Computed values

DFT (LDA) run on tetragonal BaPbW₂O₈ (barium lead tungsten oxide) in I4̄ finished: conduction-band effective mass = 1.05 m₀
DFT-PBE run on InGaN2 in P3m1 finished: V/N = 14.0 A^3/atom